{"formula": "SiGe3N4O2", "sg": "P1", "xc": "DFT-PBE", "remark": "doubtful: it includes the strain energy of another functional's geometry", "energy of mixing from Si2N2O and Ge2N2O in the Cmc21 structure [meV/atom]": 2.844}